Simulation summary

1. wurtzite AlN (P63mc), interstitial C, charge +4, C3v symmetry, local vibrational mode: the highest of 2, 2-fold degenerate: r²SCAN harmonic wavenumber 1244 cm-1, harmonic wavenumber (from the fewer displacements used to compare functionals) 1246 cm-1, harmonic wavenumber (¹³C in place of ¹²C at the defect's C) 1210 cm-1
2. Si(100)-2×1 with the dangling bond of every dimer atom saturated by one H, etch step (*Si)2(*SiH)SiF + HF(g) + H2O(g) → (*Si)2SiF2 + *SiH2 + H2O(g) (HF breaking the Si-Si dimer bond, with H2O as the proton's relay; doped with As; As in place of a subsurface Si, two bonds from the site), supercell cross-section 1.18 nm²: HSE06-D3(BJ)//r²SCAN+rVV10 (remark: a state is metallic, and so sensitive to the k-mesh; its electronic state is in doubt; its k-points omit Γ, so the gap may be too wide; the saddle covers only part of the step) computed gap of the thin slab with its surface states (at the transition state) 0.00 eV
3. ionization of [MoO2(H2PO4)2(H2O)2] in water to its conjugate base [MoO2(H2PO4)2(OH)(H2O)]⁻ and H⁺, ligand, in any protonation state: phosphate: r²SCAN-D4/SMD//B3LYP-D4 with 12 explicit outer waters (remark: the same calculation in ωB97M-V/SMD missed its lab check; the method's mean absolute error on like measurements is 2.6 log units) pKa at 25 °C -0.6
4. theta-aluminum oxide (C2/m), substitutional N on the O site adjacent to an O vacancy, lowest formation energy configuration for each q: HSE06 (remark: not checked against measurements) change in formation energy at a hydrostatic volume change of -1.5% (charge -1, Fermi level at the valence band top) 28 meV, change in formation energy at a hydrostatic volume change of +1.5% (charge -1, Fermi level at the valence band top) -34 meV, change in formation energy at -2% biaxial strain in the (001) plane (charge -1, Fermi level at the valence band top) 31 meV, change in formation energy at +2% biaxial strain in the (001) plane (charge -1, Fermi level at the valence band top) -49 meV, change in formation energy at -1% strain under uniaxial stress along [100] (charge -1, Fermi level at the valence band top) 45 meV, change in formation energy at +1% strain under uniaxial stress along [100] (charge -1, Fermi level at the valence band top) -49 meV
5. the (21-34) twin boundary in WC-type TaN: r²SCAN (remark: not checked against measurements; a lower structure may exist; the cut leaves faces that lie above the crystal's plain ones) work of separation 3.96 J/m²
6. Si–N scission reaction between F⁻ and a water-solvated silicon nitride cluster (Si(OH)3-NHSiF3), with 3 extra explicit water molecules and 1 M etchant, via an associative route: ωB97M-V/SMD//B3LYP-D4 (remark: this method missed its lab check) electronic energy of the reactant complex relative to the separated reactants -65.8 kJ/mol, electronic energy of the first transition state relative to the separated reactants (Si-F forms) -5.8 kJ/mol, electronic energy of the intermediate relative to the separated reactants (adduct) -73.5 kJ/mol, electronic energy of the second transition state relative to the separated reactants (Si-N breaks) -9.0 kJ/mol, electronic energy of the product complex relative to the separated reactants -71.7 kJ/mol
7. amorphous SiO2 with 4.1 OH per nm², reaction C6H15OSi* + H* → C6H16OSi at a full inhibitor layer of (tert-butyl)(dimethylamino)dimethylsilane (bound by SiMe2(tBu)(NMe2) + H* → SiC6H15* + C2H7N; 2.1 per nm²), 1.45 nm² cell: transition-state theory on r²SCAN+rVV10 (remark: this method missed its lab check on layers' densities and losses; one patch of a glass that a learned potential made; the products lie above the transition state; the slab has a lower form) Arrhenius activation energy of the forward reaction (250 °C) 1.33 eV, log10 of the prefactor of the forward reaction in s⁻¹ (250 °C) 12.9, log10 of the rate constant of the forward reaction in s⁻¹ (250 °C) 0.1
8. amorphous InGaZnO4 with a low mass density of 4.75 g cm⁻³, Zn atom (bonded to 4 O at 1.87 to 2.07 Å), undefected host, quenched structure no. 6: LAK on r²SCAN geometries (remark: such values missed their lab check; a learned potential made the glass; the sign means little, as η is near 1) quadrupole coupling C_Q of ⁶⁷Zn 24.0 MHz
9. tantalum metal (Im-3m), freestanding 0.7-nm-thick (110)-oriented thin film, 3-atomic-layer-thick film: RPBE on rescaled r²SCAN geometries density of states at the Fermi level 1.39 states/(eV atom)
10. clean m-ZrO2(-111), ligand transfer O* + NbCl5 → O-NbCl4* + Cl*, which hands Cl to a top Zr atom (originally bonded to 6 O), 1.33 nm^2 surface supercell: HSE06-D3(BJ)//r²SCAN+rVV10 (remark: not checked against measurements; a higher saddle may lie on the way) activation barrier (from the adsorbed state) 0.33 eV, transition-state energy (relative to the separated reactants) -3.38 eV, reverse barrier 0.74 eV
11. aqueous cleavage of the Si-Si bond of Si(AsH2)(SiH3)(OH)-SiH3 (a cluster model of silicon with arsenic) by water, direct mechanism in pure water, no adduct, 3 extra explicit H2O: B3LYP-D4/C-PCM (remark: this method missed its lab check) Gibbs energy rise at 25 °C (between the two points that set ωB97M-V's barrier) 119.0 kJ/mol
12. Si0.5Ge0.5(100)-(2×1) slab whose dimer atoms each carry one H, C atom (in C5H9O2; bonded to H, O and 2 C) of reacted acetylacetone (enol) (turned into C5H9O2 (with H from the slab, on Si)), 0.82 nm⁻² coverage: r²SCAN ΔSCF on r²SCAN+rVV10 geometries (remark: one random arrangement of the alloy; other products may be lower) core-level C 1s binding energy (from the vacuum level of the adsorbate-free surface, calibrated to one measured line) 290.95 eV
13. gallium(III) phosphide, substitutional B on the Ga site: DD-RSH-CAM distance from the B atom to its nearest neighbour, P (charge 0) 2.08 Å, displacement of the B atom from the lattice site (charge 0) 0.03 Å
14. Sn in place of one Co atom in the top plane of the ferromagnetic Co(0001) surface: BEEF-vdW on rescaled rev-vdW-DF2 geometries (remark: the same calculation in rev-vdW-DF2 missed its lab check on pure metals) substitution energy (Sn taken from solid α-Sn, Co returned to ferromagnetic solid Co) -1.10 eV, segregation energy (from the like site 4.0 Å deep, negative if this site is favored) -1.95 eV
15. gaseous Mo(NMe2)3, name: tris(dimethylamido)molybdenum: B2GP-PLYP-D3(BJ)//ωB97X-D3(BJ) (remark: not checked against measurements; a ground state's spin is unsure) adiabatic ionization energy 5.49 eV
16. W(110) at a terrace loading of 8.0 F/nm², etch step *WOF + *F → WOF2(g) (the W is an adatom, and takes F from the terrace), 1.13 nm^2 surface supercell: r²SCAN+rVV10 (remark: not checked against measurements; a higher saddle may lie on the way; other bonds change too; the product is barely a minimum; the saddle may be that of another motion) reverse barrier (from the adsorbed products) 0.03 eV
17. amorphous Si2N2O surface with 1.7 NH2/nm², 3.4 OH/nm² and 3.4 NH/nm², etch step (*NH)2(*O)SiF + HF(g) + NH3(g) → (*NH)(*O)SiF2 + *NH2 + NH3(g) (HF breaking the Si-N back bond, with NH3 as the proton's relay), Si site with initial bond lengths Si–F 1.59 Å, Si–O 1.64 Å, Si–N 1.69 and 1.71 Å, 1.71 Å bond cleaved, 1.18 nm² cell: RPBE//r²SCAN+rVV10 (remark: r2SCAN+rVV10 missed its lab check on barriers; its edge-sharing tetrahedra may be unusually reactive; one patch of a glass that a learned potential made; one site of one small amorphous model; the surface is metastable, as it has a lower form) activation barrier (from the adsorbed state) 0.67 eV, transition-state energy (relative to the separated reactants) -0.05 eV, reverse barrier (from the adsorbed products) 0.78 eV, overall barrier (largest rise from any state to a later one, desorption included) 0.67 eV
18. adsorbate cyclo[CCCH2CHCHCHCHCH2] on an IrAl(110) slab with Al and Ir both in the terminating layer: rev-vdW-DF2 net Bader charge on the adsorbate -0.99 e, work function change on adsorption (one adsorbate per 1.02 nm²) -1.08 eV, highest harmonic wavenumber of the adsorbate 3021 cm-1
19. gaseous Zn2(C8H18NO)2(Et)2 (C8H18NO has SMILES CC(CN(C)C)C(C)(C)[O-]), from the crystal with space group P21/c, 2 formula units per primitive cell: rev-vdW-DF2 dipole moment 0.16 D, lowest harmonic wavenumber 26 cm-1, mean Zn-O bond length 2.008 Å, mean Zn-C bond length 1.979 Å, mean Zn-N bond length 2.234 Å
20. a-InGaZnO (In:Ga:Zn = 1:3:2), In atom (bonded to 5 O; to 6 O without the defect; 2.23 Å from the defect) at an O vacancy (charge +2; the missing O was bonded to 1 In, 1 Ga and 1 Zn; nearest metals In at 2.2 Å, Ga at 2.5 Å, Zn at 2.7 Å, Zn at 3.0 Å and Ga at 3.8 Å): r²SCAN (remark: such values missed their lab check, which had only other elements; a learned potential made the glass; includes a lasting rearrangement of the glass) quadrupole coupling C_Q of ¹¹⁵In -372 MHz, field-gradient asymmetry η 0.61
21. first intermediate in the aqueous cleavage of the P-O bond of PO(OH)2-OSi(OH)3 (a cluster model of phosphosilicate glass) by water, 3 further explicit waters, in pure water, associative path; at this point: adduct: B3LYP-D4/C-PCM P-O distance (bond to the leaving group) 1.809 Å
22. a-InGaZnO (In:Ga:Zn = 4:2:3), In atom (neighbours O at 2.09, 2.11, 2.16, 2.18 and 2.20 Å; nearest metal In at 3.22 Å; 4.87 Å from the defect) at an O vacancy (charge +1; the missing O was bonded to 3 In; nearest metals In at 1.9 Å, In at 2.2 Å, In at 2.3 Å, Ga at 3.0 Å and Zn at 3.1 Å): r²SCAN (remark: not checked against measurements; a learned potential made the glass; it may ionize in a larger cell; this method's Ga and In couplings were 30 to 70% too small in two measured radicals; the isotropic part lacks core polarization; this form is never the stable one in HSE06) isotropic ¹¹⁵In hyperfine coupling 129 MHz, principal ¹¹⁵In hyperfine value (smallest in size) 125 MHz, principal ¹¹⁵In hyperfine value (middle in size) 126 MHz, principal ¹¹⁵In hyperfine value (largest in size) 136 MHz
23. the gas-phase reaction Y(NHMe)3 → YH(NHMe)2 + HN=CH2: PBE0-D3(BJ) (remark: not checked against measurements) reaction enthalpy at 298 K 214.8 kJ/mol, reaction entropy at 298 K and 1 bar 153 J/(mol K)
24. splitting of the silicon–hydrogen bond of Si(GeH3)3–H (a cluster mimicking SiGe) by the OH⁻ anion in water, with 3 extra explicit water molecules and 1 M etchant, via an associative route: ωB97M-V/C-PCM//B3LYP-D4 (remark: this method missed its lab check) Gibbs energy barrier at 25 °C (largest rise from the reactants or any minimum reached first) 74.6 kJ/mol, log10 of the Eyring rate per bond in s⁻¹ (25 °C, 1 mol/L of etchant) -0.3